Simulation summary

* gaseous IrI(CO)3, name: tricarbonyliodoiridium: ωB97X-D3(BJ) widest angle at iridium between Ir–C and Ir–I bonds 180 °